{"compound": "CsLi2YBr6", "space_group": "P1", "system": "neutral Br vacancy (site 4 of 6), 30-atom cell, from the pure elements", "method": "DFT-PBEsol", "formation energy [eV]": 4.10}